formula, symmetry, case, functional, remark, phonon thermal conductivity at 300 K with defect-induced force-constant changes but no mass difference [W m⁻¹ K⁻¹]
4H-silicon carbide, #186, "Ni-for-C substitution (NiC), 4H crystal with 1E20 cm-3 defects of charge +2, Ni shifted off the k-type C site as in a vacancy-interstitial complex, carrier-phonon scattering omitted, orientation-averaged", r²SCAN + T-matrix and Boltzmann transport, this method missed its lab check on dopants that give free carriers; the defect's scattering is probably a little low, 163